Simulation summary

Mn4CuAl4Ge [P4/m, No. 83], (211) surface plane by r²SCAN -> γ_surf 1.3 J m⁻²
BaGeIrO6 [P-31c, No. 163], (11-20) surface plane by r²SCAN -> γ_surf 0.7 J m⁻²
NiAs-type manganous oxide, (10-10) surface plane by r²SCAN+U -> γ_surf 1.1 J m⁻²
LuCoC [P42/mmc, No. 131], (103) surface plane by GGA-PBEsol -> γ_surf 2.2 J m⁻²
CsK3CdAsP [R3m], (0001) surface by r²SCAN -> γ_surf 0.1 J m⁻²
Ti2Mn3CoGa2 [Pn-3m, No. 224], (310) surface plane by r²SCAN -> γ_surf 1.9 J m⁻²
ZnGaAsPo [P3m1, No. 156], (10-10) surface plane by r²SCAN -> γ_surf 0.4 J m⁻²
FeRu [R-3m], (0001) surface by r²SCAN -> γ_surf 2.5 J m⁻²
NiRuSbO6 [Cmmm], (010) surface by r²SCAN+U -> γ_surf 1.1 J m⁻²
MnIrSi [Pnma], (101) surface by r²SCAN -> γ_surf 1.9 J m⁻²
NbB (niobium monoboride) [I41/amd, No. 141], (112) surface plane by r²SCAN -> γ_surf 3.1 J m⁻²
HfTiMnNiSi2 [P31m, No. 157], (11-22) surface plane by r²SCAN+rVV10 -> γ_surf 2.3 J m⁻²